Calculated properties

| formula | symmetry | functional | remark | energy of mixing from Rb2PdO2 and K2PdO2 in the Immm structure [meV/atom] |
|---|---|---|---|---|
| monoclinic Pd₂Rb₃KO₄ | Cm | r2SCAN+D3(BJ) | doubtful: it includes the strain energy of another functional's geometry | 5.082 |